Calculated properties

In4HgTe3 [Fmmm] was studied in HSE, where its density of states within about 0.4 eV of the Fermi level equals 0.449 states/eV per atom. NbMo3Se6Te2 [P3m1] (at 4 GPa) was studied in rev-vdW-DF2, where its density of states within about 0.4 eV of the Fermi level equals 0.312 states/eV per atom. Within HSEsol, Ti6C3S2 [C2/m] (+2% biaxial strain in the (100) plane, other dimensions held) is found to have a density of states within about 0.4 eV of the Fermi level of 0.362 states/eV per atom, an energy relative to the unstrained cell of 12.10 meV/atom and a mean in-plane stress, positive in tension of 7.319 GPa. Nb<sub>4</sub>Co<sub>3</sub>Ni<sub>3</sub>Ti<sub>2</sub> [Pm] was studied in HSE, where its density of states within about 0.4 eV of the Fermi level equals 0.790 states/eV per atom. TiNb<sub>2</sub>MoS<sub>8</sub> [Imm2] was studied in GFN1-xTB (tight binding), where its density of states within about 0.4 eV of the Fermi level equals 0.859 states/eV per atom. Within LAK, Nb<sub>4</sub>CoPtAl<sub>6</sub> [P-3m1] (-2.4% biaxial strain parallel to (0001)) is found to have a density of states within about 0.4 eV of the Fermi level of 0.523 states/eV per atom. Within r²SCAN, Ti<sub>8</sub>MnWCo<sub>2</sub> [C2/m] (strained +3% in shear between [100] and [010]) is found to have a density of states within about 0.4 eV of the Fermi level of 1.202 states/eV per atom, an energy relative to the unstrained cell of 3.640 meV/atom and a shear stress of 2.658 GPa. Within DFT-LDA, TaW<sub>3</sub>Se<sub>8</sub> [P-6m2] (-0.8% biaxial strain parallel to (0001)) is found to have a density of states within about 0.4 eV of the Fermi level of 0.220 states/eV per atom. Within GGA-PBEsol, AuSnSb [P4/nmm] (remark: doubtful) is found to have a density of states within about 0.4 eV of the Fermi level of 0.330 states/eV per atom and an energy relative to the F-43m order of 6.958 meV/atom. MnAl<sub>2</sub> [P4/mmm] was studied in GGA-PBEsol, where its density of states within about 0.4 eV of the Fermi level equals 0.644 states/eV per atom, its spin polarisation near the Fermi level equals 0.48 %, its largest spin moment on one atom equals 1.346 μB, its magnetocrystalline anisotropy (positive for an easy axis) equals -0.080 meV/atom, its magnetocrystalline anisotropy per volume (positive for an easy axis) equals -0.819 MJ/m³ and its orbital moment of the most magnetic element equals 0.019 μB. Within DFT-LDA, Ta<sub>5</sub>S<sub>8</sub> [C2/m] (P = 1.5 GPa) is found to have a density of states within about 0.4 eV of the Fermi level of 0.360 states/eV per atom. Within HSE, Fe<sub>5</sub>Sn<sub>2</sub>Si [Cmmm] (remark: not the ground state; doubtful: the run may have ended in a false, metastable or unconverged electronic or spin state) is found to have a density of states within about 0.4 eV of the Fermi level of 0.367 states/eV per atom, a spin polarisation near the Fermi level of -32.13 % and a largest spin moment on one atom of 3.055 μB. Within HSE, Lu<sub>6</sub>Cu<sub>2</sub>ZnAg<sub>3</sub> [I4mm] is found to have a density of states within about 0.4 eV of the Fermi level of 0.511 states/eV per atom. Sc<sub>6</sub>Bi<sub>2</sub>SbSe<sub>3</sub> [C2/m] was studied in HSE03, where its density of states within about 0.4 eV of the Fermi level equals 0.425 states/eV per atom. WPd<sub>12</sub> [Im-3] was studied in GGA-PBEsol, where its density of states within about 0.4 eV of the Fermi level equals 1.126 states/eV per atom, its shear modulus (Hill average) equals 58.24 GPa, its Young's modulus (Hill average) equals 158.7 GPa, its elastic constant C11 equals 287.4 GPa, its elastic constant C12 equals 145.4 GPa and its elastic constant C44 equals 51.00 GPa. Within r²SCAN, W<sub>6</sub>Si<sub>3</sub>C<sub>2</sub>N [P2] ((001)-plane biaxial strain: +1%, cell clamped out of plane) is found to have a density of states within about 0.4 eV of the Fermi level of 0.448 states/eV per atom. CrMn3Te8 [R-3m] was studied in optB88-vdW, where its density of states within about 0.4 eV of the Fermi level equals 0.507 states/eV per atom, its spin polarisation near the Fermi level equals 12.82 % and its largest spin moment on one atom equals 3.059 μB. Mn<sub>5</sub>Pt<sub>4</sub>Au [P4/mmm] (without spin polarization) was studied in HSE, where its density of states within about 0.4 eV of the Fermi level equals 0.654 states/eV per atom. Within r²SCAN, Ta<sub>2</sub>Nb<sub>2</sub>GeP<sub>7</sub> [P1] is found to have a density of states within about 0.4 eV of the Fermi level of 0.308 states/eV per atom. NbWSe<sub>5</sub> [P2<sub>1</sub>/m] was studied in rev-vdW-DF2, where its density of states within about 0.4 eV of the Fermi level equals 0.236 states/eV per atom. Within HSE, MnFe3Ni8 [Fmmm] (+3% shear strain between [001] and [010]) is found to have a density of states within about 0.4 eV of the Fermi level of 0.262 states/eV per atom, a spin polarisation near the Fermi level of -18.23 % and a largest spin moment on one atom of 3.824 μB. La<sub>8</sub>Sc<sub>2</sub>Sb<sub>2</sub>SeS<sub>3</sub> [C2/m] (fixed La<sub>8</sub>Al<sub>2</sub>Sb<sub>2</sub>SeS<sub>3</sub> cell) was studied in SG4, where its density of states within about 0.4 eV of the Fermi level equals 1.237 states/eV per atom. Te<sub>3</sub>As<sub>4</sub> [R-3m] (+1.5% strain applied along the [0001] axis) was studied in r2SCAN+D3(BJ) (remark: doubtful: the k-mesh, or the interpolation on it, may be too coarse), where its density of states within about 0.4 eV of the Fermi level equals 0.198 states/eV per atom. IrNi<sub>3</sub>Au<sub>6</sub>Al<sub>2</sub> [P3m1] was studied in BEEF-vdW, where its density of states within about 0.4 eV of the Fermi level equals 0.707 states/eV per atom.